Simulation summary

| crystal | system | theory | remark | Fermi level depth below the valence band maximum (undoped host, rigid-band approximation, same hole concentration) [eV] | density of states at the Fermi energy for a rigid-band model of the pristine host with equal hole density [per eV per cm³] |
|---|---|---|---|---|---|
| V-substituted 2H-MoS$_{2}$ (P63/mmc, 4.17% of Mo replaced, N_V = 7.7×10²⁰ cm⁻³) | layered bulk crystal, periodic neutral dopants, pristine r2SCAN+rVV10 cell, no SOC | HSE06 on r²SCAN+rVV10 geometries | not checked against measurements | 0.408 | 3.2e+21 |